Simulation summary

PBE run on CoC2N2S2 [C2/m, #12], sheet, 1 layer thick finished: net spin moment = 0.14 μB per atom
PBE run on VMn2Si [Fm-3m] finished: net spin moment = 0.23 μB per atom